Formula; Space group; System; Method; Remark; Result
RhCo₄; R3̄m, rhombohedral; (0001) facet, thickness t = 10.1 Å; PBEsol; -; electron work function 5.01 eV
FePt₂Ni₂; R3m, rhombohedral; -; r2SCAN; -; net magnetic moment μ 1.04 μB per atom
NbCo2Te3; P21/m; -; PBEsol+DMFT; -; calculated E_gap 0.00 eV
Li2ReBr6; P-31m; sheet, 2 layers; vdW-DF2; not the ground state; valence band maximum below the vacuum level 6.73 eV